DFT results

r²SCAN+rVV10 predicts that Bi3AsSb4Se6Te6 (Pm) has an average electron effective mass of 0.23 mₑ. PBE+D3(BJ) gives Bi2Sb2Se3TeS2 (Pm) (remark: doubtful: the gap is so narrow that the bands may be inverted) an average electron effective mass of 0.22 mₑ. SCAN predicts that cubic perovskite KZnF3 (Pm-3m) has an average electron effective mass of 0.46 mₑ. r²SCAN+SOC gives a sheet of In4Te2SeS (Pm) (2 layers) an average electron effective mass of 0.20 mₑ. PBE+D3(BJ) gives HfZrCl8 (P2) (remark: doubtful) an average electron effective mass of 6.03 mₑ. r²SCAN gives K6MnCl8 (Fm-3m) (remark: doubtful) an average electron effective mass of 7.32 mₑ. PBE+D3 predicts that Na2Ag3Cl5 (C2/m) has an average electron effective mass of 0.33 mₑ. PBEsol predicts that YBiSbO4Br (I4/mmm) has an average electron effective mass of 0.23 mₑ.